Computed values

With ωB97X-D3(BJ), we obtain for gaseous GaMe2(hmds)⁻ (doublet, anion of: (bis(trimethylsilyl)amido)dimethylgallium) a net atomic charge of gallium in the Hirshfeld scheme of 0.21 e, a Hirshfeld charge on each CH3 ligand of -0.30 e, a stockholder charge on the hexamethyldisilazide ligand of -0.61 e, a Hirshfeld atomic spin population of gallium of 0.62, a Hirshfeld Nα − Nβ for each methyl ligand of 0.09 and a Hirshfeld spin population on the bis(trimethylsilyl)amido ligand of 0.19.